## monoclinic Pb4SnSTe4 (Cm), Bi atom occupying a Te lattice site (Bi_Te) (site 4 of 4), on 1 of 12 sublattice sites
DFT (LDA) results
calculated width of the largest electronic gap close to E_F: 0.210 eV
calculated occupied-unoccupied gap: 0.000 eV

## CdI2-type NiO2, Na atom occupying a Ni lattice site (Na_Ni), on 1 of 9 sublattice sites
r2SCAN+D3(BJ) results
calculated width of the largest electronic gap close to E_F: 0.255 eV
calculated occupied-unoccupied gap: 0.255 eV